Simulation summary

BaCaMgTe3 (Cmcm), neutral Te vacancy (6-fold site), 36-atom cell, from the pure elements by DFT-r2SCAN -> formation energy E_f 3.9 eV
CrAl3 (I4/mmm), Fe substituting for Cr, 1 in 8 by DFT-r2SCAN -> mean density of states in a window of roughly ±0.4 eV centred on EF 0.258 states/eV per atom, spin polarization around the Fermi energy 3.75 %, total spin moment ms of the cell 0.280 μ_B, largest local spin magnetic moment μ_spin 2.953 μ_B
PtNi₂Ga (#119), neutral Ga_Pt, calculated in a cell of 32 atoms by r²SCAN+rVV10 -> mean density of states in a window of roughly ±0.4 eV centred on EF 0.930 states/eV per atom
BaCuSn (P63/mmc) by rev-vdW-DF2 -> mean density of states in a window of roughly ±0.4 eV centred on EF 0.731 states/eV per atom
(001)-oriented Sc₃Hf₂N₄ surface (#12), thickness t = 13.4 Å by DFT-r2SCAN -> mean density of states in a window of roughly ±0.2 eV centred on EF 0.448 states/eV per atom
BeHgS2 (P-4m2), Ga substituting for Be, 1 in 8 by DFT-r2SCAN -> unit-cell parameter a 3.708 Å, c-axis lattice parameter 5.819 Å, mean dopant-site bond length (CN = 4) 2.310 Å, relative change in volume per atom 2.642 %
SrYO (#12) by DFT-PBEsol -> mean density of states in a window of roughly ±0.4 eV centred on EF 0.771 states/eV per atom
Sc2S2Se (Immm) by MACE-MPA-0 (machine-learned potential) -> ΔHf -1.8 eV atom⁻¹
La₂Ru₅Si₄ (#69), neutral Hᵢ, calculated in a cell of 33 atoms by r²SCAN+SOC (remark: doubtful: the average over energy may be far from the value at the Fermi level itself, and can even change the other way) -> mean density of states in a window of roughly ±0.4 eV centred on EF 0.279 states/eV per atom
(010)-oriented Ba₃Ge₄ surface (#71), thickness t = 12.4 Å by DFT-HSE06 -> workfunction 3.2 eV
A15 Cr₃Pt by WC -> mean density of states in a window of roughly ±0.4 eV centred on EF 1.394 states/eV per atom
Pb5SSe2Te2 (Immm), (010) surface, 9.3 Å film by DFT-HSE06 -> IP 4.7 eV
AuAg₃ (#139) by r²SCAN+SOC (remark: doubtful) -> mean density of states in a window of roughly ±0.4 eV centred on EF 0.261 states/eV per atom
Be2BO3F (R-3c), H substituting for O, 1 in 18 by DSH -> theoretical energy gap between occupied and unoccupied states 4.666 eV, total spin moment ms of the cell 1 μ_B, largest local spin magnetic moment μ_spin 0.040 μ_B
(112̄0)-oriented HgGaSbTe surface (#160), thickness t = 8.9 Å by DFT-r2SCAN -> surface energy σ 0.3 J/m^2
AgCu2 (Cm), Co substituting for Cu (site 3 of 6), 1 in 24 by vdW-DF2 -> mean density of states in a window of roughly ±0.4 eV centred on EF 0.356 states/eV per atom, spin polarization around the Fermi energy -15.61 %, total spin moment ms of the cell 1.262 μ_B, largest local spin magnetic moment μ_spin 1.314 μ_B
AuIn₂Sn₂Sb (#166), neutral Vac_In, relative to the pure elements, supercell of 24 atoms by DFT (LDA) (remark: doubtful: it includes the strain energy of another functional's geometry) -> formation energy E_f 0.8 eV
ζ-V2O5 (C2/m), neutral O vacancy (site 7 of 8), 42-atom cell, O-rich by WC (remark: doubtful: it includes the strain energy of another functional's geometry) -> formation energy E_f 2.2 eV
CsMg₂Cd₂As₃ (#99), neutral Vac_Cd, relative to the pure elements, supercell of 32 atoms by MS1 (remark: doubtful: it includes the strain energy of another functional's geometry) -> formation energy E_f 1.7 eV
(100)-oriented strontium trisulfide surface (#41), thickness t = 10.1 Å by DFT-r2SCAN -> theoretical Eg^dir 1.332 eV
(001)-oriented Ti₂NbGe₆ surface (#21), thickness t = 6.7 Å by DFT-r2SCAN -> workfunction 4.3 eV
(110)-oriented CsBaIrH₆ surface (#216), thickness t = 8.8 Å by MACE-MPA-0 (machine-learned potential) -> surface energy σ 0.3 J/m^2
(100)-oriented BaPd₂SnSb surface (#129), thickness t = 4.7 Å by DFT-PBEsol -> workfunction 3.7 eV
BeZnSeTe (R3m), Sb substituting for Se, 1 in 7 by DFT-r2SCAN -> unit-cell parameter a 4.023 Å, c-axis lattice parameter 19.74 Å, mean dopant-site bond length (CN = 4) 2.513 Å, relative change in volume per atom 1.706 %